According to r²SCAN, hexagonal B<sub>4</sub>NaNb (P6/mmm) has a DOS(E<sub>F</sub>) of 0.063 per eV per atom.
According to r²SCAN, ZrNiSiP (P4/nmm) has a fractional change in magnetic moment per fractional change in volume of -0.78 and a hydrostatic bulk modulus of 159 GPa.
At the r²SCAN level, cubic O<sub>7</sub>Pt<sub>2</sub>Y<sub>2</sub> (Fd-3m) shows an average partial charge on yttrium by Bader partitioning of 2.27 e, an average partial charge on platinum by Bader partitioning of 1.63 e and an average partial charge on oxygen by Bader partitioning of -1.11 e.
According to r²SCAN, hexagonal Ca<sub>3</sub>In<sub>3</sub>Rh<sub>2</sub> (P-62m) has an absorption cross section per particle volume (C<sub>abs</sub>/V) for a small sphere immersed in water, 400 to 700 nm of 23 μm²/μm³ and an absorption cross section per particle volume (C<sub>abs</sub>/V) for a small sphere immersed in water, 700 to 1350 nm of 6.6 μm²/μm³.
According to r²SCAN, rhombohedral Al<sub>4</sub>IrNiRu<sub>2</sub> (R-3m) has a closest Ru–Al contact distance of 2.50 angstrom, a closest Ni–Al contact distance of 2.54 angstrom and a closest Ir–Al contact distance of 2.56 angstrom.
At the r2SCAN+rVV10 shifted to the HSE06 gap level, triclinic C<sub>10</sub>H<sub>18</sub>N<sub>2</sub>O<sub>7</sub>Zn (P-1) shows an index of refraction at 589 nm for light polarized 33° from the c-axis of 1.51, a n (λ = 589 nm, E at 32° to a) of 1.78 and a principal refractive index at 589 nm (15° from b) of 1.78.
At the r²SCAN level, monoclinic B<sub>2</sub>CaS<sub>4</sub> (Cc) shows a ∂E<sub>g</sub>/∂p of -50.8 meV/GPa, a computed band gap volume deformation potential of 1.84 eV, a computed rate of change of the minimum vertical gap with the natural logarithm of volume of 1.58 eV and a hydrostatic bulk modulus of 36.2 GPa.
At the r2SCAN+U+rVV10 level, rhombohedral BiBr<sub>8</sub>Co<sub>2</sub>Cs (R-3) shows a ΔE<sub>f</sub> of -0.93 eV per atom.
According to r²SCAN, In3Sn4Bi (Pmn21) has a DOS(E<sub>F</sub>) of 0.46 per eV per atom.
According to r²SCAN, LaCuAl (P21/c) has a ρλ figure of merit along the worst transport axis of 26.5 ×10⁻¹⁶ Ω m².
According to r2SCAN+rVV10, IrBrCl6 (C2/c) has a closest Ir–Cl contact distance of 2.28 angstrom and a closest Br–Cl contact distance of 2.39 angstrom.
At the r²SCAN level, orthorhombic Ag<sub>2</sub>Ga<sub>3</sub>Sc<sub>2</sub> (Cmcm) shows an average partial charge on scandium by Bader partitioning of 1.56 e, an average partial charge on silver by Bader partitioning of -0.65 e and an average partial charge on gallium by Bader partitioning of -0.60 e.
At the r2SCAN + spin-orbit coupling level, tetragonal CoPd<sub>3</sub>Ti<sub>4</sub> (P4/mmm) shows a cobalt orbital moment m<sub>orb</sub> for S ∥ c of 0.039 μB and an orbital moment per Co atom (M ∥ a) of 0.037 μB.
According to r²SCAN, orthorhombic O<sub>7</sub>RaSrTa<sub>2</sub> (Immm) has an average partial charge on radium by Bader partitioning of 1.68 e, an average partial charge on strontium by Bader partitioning of 1.64 e, an average partial charge on tantalum by Bader partitioning of 3.01 e and an average partial charge on oxygen by Bader partitioning of -1.33 e.
According to r²SCAN, orthorhombic Cu<sub>2</sub>La<sub>3</sub>Rh<sub>2</sub>Si<sub>4</sub> (Immm) has a DOS(E<sub>F</sub>) of 0.62 per eV per atom.
According to r²SCAN, tetragonal GeNbTi (P4/nmm) has an unscreened free-carrier plasma energy ħω_p of 2.95 eV, a position of the lowest plasmon resonance of 18.68 eV, a solar absorptivity of the opaque material of 43 %, a luminous transmittance T<sub>lum</sub> for a 10 nm thin film of 23 % and an interband ε<sub>2</sub> averaged over 800–2500 nm of 41.